InGaN2 (P3m1)
functional: PET-OMAD-S+D3(BJ) (machine-learned potential)
formation energy: -0.30 eV per atom

AuCuSn2 (Imm2, no. 44)
functional: DFT (PBEsol)
formation energy: -0.14 eV per atom